First-principles data

## Ge(100) slab with HBr uptake of 4.7 molecules per square nanometre, built from the bare p(2×2) surface with buckled dimers, lateral cell area of 1.28 nm²
r²SCAN+rVV10 results
remark: a rebuilt layer, which a real surface needn't reach; from a provisional projection
mean H-Ge ICOHP (added H bonded to 1 Ge): -6.00 eV
mean H-Ge bond order ICOBI (added H bonded to 1 Ge): 0.92